PBE+D4 run on CdZn5O6 in P3m1, neutral Zn vacancy (site 3 of 5), periodic cell with 48 atoms (remark: doubtful: the moment doesn't fit the electron count, so bands are partly filled on this k-mesh) finished: M_tot per cell = 1.511 μB, maximum local spin moment = 0.280 μB
PBE+rVV10L run on In5AlP6 in P-4m2, neutral In vacancy (site 3 of 3), periodic cell with 24 atoms (remark: doubtful: the moment doesn't fit the electron count, so bands are partly filled on this k-mesh) finished: M_tot per cell = 1.342 μB, maximum local spin moment = 0.127 μB
GGA-PBE run on ordered Mg0.5Zn0.5O in P3m1, neutral Zn vacancy (site 1 of 2), periodic cell with 32 atoms finished: M_tot per cell = 1.969 μB, maximum local spin moment = 0.352 μB
AM05 run on W2MoS4Se2, Fe substituting for W (next to 6 S) in a sheet, 16.7% Fe finished: M_tot per cell = 1.937 μB, maximum local spin moment = 1.195 μB
GGA-PBEsol run on TlGeF3, Zn substituting for Tl in a sheet, 1 in 4 finished: M_tot per cell = 1 μB, maximum local spin moment = 0.289 μB
HSE03 run on LiPSe2 in Cc, I substitutional on Se (2-fold site), 1 in every 16, with +2.4% equibiaxial strain parallel to (100) in the ordered crystal's frame (remark: doubtful) finished: M_tot per cell = 0.500 μB, maximum local spin moment = 0.084 μB
DFT-LDA run on ZrSn3S4Se4 in P3m1, Cl substitutional on S (site 1 of 4), 1 of 12 replaced (remark: doubtful) finished: M_tot per cell = 0.000 μB, maximum local spin moment = 0.000 μB
GGA-PBEsol run on silicon(IV) oxide in Ima2, N substitutional on O (site 3 of 3), x_N = 4.17% finished: M_tot per cell = 1 μB, maximum local spin moment = 0.500 μB
GGA-PBE run on yttrium sesquioxide in R-3c, neutral Li at an interstitial site, periodic cell with 30 atoms finished: M_tot per cell = 1 μB, maximum local spin moment = 0.474 μB
GGA-PBEsol run on In3Al3As2Sb4 in P3m1, neutral Al vacancy (site 2 of 3), periodic cell with 48 atoms (remark: doubtful) finished: M_tot per cell = 0.309 μB, maximum local spin moment = 0.032 μB
GGA-PBEsol run on Sr2ZrTiO6 in I4/m, Ta substitutional on Zr, 1 of 4 replaced (remark: doubtful) finished: M_tot per cell = 0.248 μB, maximum local spin moment = 0.040 μB
DFT-LDA run on ordered Ge0.25Si0.75 in P3m1, As substitutional on Ge (next to 1 Ge and 3 Si), 1 of 9 replaced (remark: doubtful) finished: M_tot per cell = 0.001 μB, maximum local spin moment = 0.000 μB
PBEsol+D3 run on antimony sulphoiodide in Pnma, As substitutional on S, 1 of 8 replaced finished: M_tot per cell = 0.992 μB, maximum local spin moment = 0.128 μB
DFT-LDA run on CsBrF4 in Immm, neutral Cs vacancy, 24-atom cell finished: M_tot per cell = 0.992 μB, maximum local spin moment = 0.151 μB
GGA-PBEsol run on In2Ga2AlP5 in Cm, neutral Ga vacancy (site 1 of 2), periodic cell with 30 atoms finished: M_tot per cell = 1.012 μB, maximum local spin moment = 0.115 μB
GGA-PBEsol run on cesium hexafluorotitanate(IV) in P-3m1, O substitutional on F, x_O = 8.33% finished: M_tot per cell = 1 μB
GGA-PBE run on Ga3AlP3Sb in P3m1, Zn substitutional on Ga (site 1 of 3), 1 of 12 replaced (remark: doubtful) finished: M_tot per cell = 0.366 μB, maximum local spin moment = 0.035 μB
GGA-PBEsol run on AlBP2 in P-4m2, neutral B self-interstitial, periodic cell with 32 atoms finished: M_tot per cell = 1 μB, maximum local spin moment = 0.116 μB
GGA-PBE run on Li2O in Fm-3m, neutral Li vacancy, 48-atom cell (remark: doubtful) finished: M_tot per cell = 0.318 μB, maximum local spin moment = 0.026 μB
r2SCAN+D3(BJ)-ATM run on ZrGeO4 in P4/nbm, Bi substituting for Ge, 1 in 4 finished: M_tot per cell = 1 μB, maximum local spin moment = 0.137 μB
GGA-PBE run on Zr2GeSiO8 in I-4, neutral Zr vacancy (site 1 of 2), periodic cell with 24 atoms finished: M_tot per cell = 4 μB, maximum local spin moment = 0.472 μB
GGA-PBEsol run on RbNiCl3 in P63/mmc, neutral Ni vacancy, 30-atom cell (remark: not the ground state) finished: M_tot per cell = 8 μB, maximum local spin moment = 1.349 μB
r2SCAN meta-GGA run on Mg4GeSiO8 in I-4, neutral Mg vacancy, periodic cell with 28 atoms finished: M_tot per cell = 2 μB, maximum local spin moment = 0.336 μB
r2SCAN meta-GGA run on HfTi3O8 in Cm, N substituting for O (site 2 of 8), 6.25% N finished: M_tot per cell = 1 μB, maximum local spin moment = 0.559 μB